cyclo-CH(O)CH2CH2CHCHCH2CH2CH_ads at the Pt(111) surface / rev-vdW-DF2 / shortest O-Pt distance (adsorbate O, surface Pt): 2.03 angstrom / shortest C-Pt distance (adsorbate C, surface Pt): 2.09 angstrom / d(O–C) in the adsorbate: 1.42 angstrom / max. C-C bond length (adsorbate): 1.54 angstrom